{"formula": "half-Heusler LiPZn", "xc": "r2SCAN+D3", "formation energy [eV per atom]": -0.67}
{"formula": "fluorite-type AuGa2", "xc": "optB88-vdW", "formation energy [eV per atom]": -0.22}
{"formula": "monoclinic Ni3Ta", "xc": "vdW-DF2", "formation energy [eV per atom]": -0.35}
{"formula": "PtSe2", "sg": "P-3m1, trigonal", "xc": "PBE+D3", "formation energy [eV per atom]": -0.38}